First-principles data

DFT-r2SCAN gives ordered Ga$_{0.25}$Al$_{0.75}$P$_{0.75}$As$_{0.25}$ (P3m1) a bulk elastic modulus of 86 GPa. PET-OMat-S (machine-learned potential) gives Zr$_{4}$AuC$_{2}$As (P$\bar{6}$m2) a bulk elastic modulus of 147 GPa. PET-OMat-S (machine-learned potential) gives NbNi$_{4}$ (R$\bar{3}$m) a bulk elastic modulus of 176 GPa. MACE-MPA-0 (machine-learned potential) predicts that ZrTiFe7 (Cm) has a bulk elastic modulus of 156 GPa. DFT-PBEsol gives La$_{2}$MnCo$_{3}$P$_{4}$ (P$\bar{4}$m2) (using the La$_{2}$MnIr$_{3}$P$_{4}$ cell parameters) a bulk elastic modulus of 85 GPa. DFT-HSE06 gives Mg4Ta2Pd3Ir3 (P4/mmm) a bulk elastic modulus of 136 GPa. DFT-PBEsol predicts that Ag$_{12}$Bi$_{3}$Sn (P4/mmm) has a bulk elastic modulus of 94 GPa. DFT-PBEsol predicts that W$_{2}$AlC (P6$_{3}$/mmc) has a bulk elastic modulus of 222 GPa.